Simulation summary

bare Cu(111), surface Cu atom (bonded to 9 Cu, and to F of the adsorbate; level with the adsorbate-free surface's top heavy atom; one of 6 alike) beside reacted XeF2 (split into Xe (with no bond to the surface) and 2 × F (on Cu)), coverage 1.14 per nm² by PBEsol ΔSCF on r²SCAN+rVV10 geometries (remark: its lab check passed, but had no case like this; other products may be lower) → Cu 2p3/2 XPS peak position on a Fermi-referenced binding-energy scale calibrated with one measured line 932.37 eV, Cu 2p3/2 CLS relative to the substrate component -0.44 eV